Simulation summary

DFT (r2SCAN) run on Ir₃Co [Pmmm, orthorhombic], ruthenium-on-cobalt substitution, doped with 25% ruthenium finished: density of states N(E) averaged over approximately EF ± 0.4 eV = 0.939 states/eV per atom, DOS spin polarization near EF = -6.17 %, cell spin magnetic moment = 6.273 Bohr magnetons, maximum spin magnetic moment on a single atom = 1.912 Bohr magnetons
MGGAC run on Nb₃Br₈, neutral niobium vacancy in a sheet, 33-atom supercell (remark: doubtful: the average over energy may be far from the value at the Fermi level itself, and can even change the other way) finished: density of states N(E) averaged over approximately EF ± 0.4 eV = 0.256 states/eV per atom
mBEEF run on Ta₂NbNi₃Al₆ [Cm, monoclinic], neutral nickel on the aluminum site (site 1 of 6), 36-atom supercell finished: density of states N(E) averaged over approximately EF ± 0.4 eV = 0.639 states/eV per atom
r2SCAN+SOC run on CaMgLa2 [P4/mmm], Zr substituting for Ca, 1 in 8 finished: density of states N(E) averaged over approximately EF ± 0.4 eV = 1.185 states/eV per atom